PBEsol predicts that Na3Y2InS6 (C2/m) has a static dielectric constant ε_0 of 14.5.
PBE gives ordered In0.5Al0.5P0.75As0.25 (Cm, monoclinic) (remark: doubtful) a static dielectric constant ε_0 of 12.8.